According to HSE06, Pd5Cl14 in P-1 has a theoretical least direct gap of 1.64 eV.

According to HSE06, Y2O2Te in I4/mmm has a theoretical least direct gap of 3.03 eV.

At the HSEsol level, Cs2MgSe2 in Ibam shows a theoretical least direct gap of 3.56 eV, a density of 4.11 g/cm³ and an energy above competing phases of -37 meV/atom.

According to HSE06, Ca2BeSc2N4 in No. 139 has a theoretical least direct gap of 1.34 eV.

At the HSE06 level, zinc cyanamide in No. 122 shows a theoretical least direct gap of 5.30 eV.

According to HSE06, NaMnMoN3 in No. 9 has a theoretical least direct gap of 2.29 eV.

According to r²SCAN+U, SrCa3MnO5 in No. 160 has a theoretical least direct gap of 3.09 eV.

At the r²SCAN level, CsHgF3 in No. 194 (spin-paired calculation) shows a theoretical least direct gap of 2.22 eV.

At the HSE06 level, AgHgSBr in Pmma shows a theoretical least direct gap of 2.68 eV.

According to r²SCAN+U+rVV10, Mn2VBr6 in No. 58 has a theoretical least direct gap of 2.69 eV.

According to HSE06, potassium pyrocarbonate in No. 5 has a theoretical least direct gap of 6.94 eV.

At the r²SCANh level, Ba2MgTeO6 in Fm-3m shows a theoretical least direct gap of 3.95 eV and a density of 6.50 g/cm³.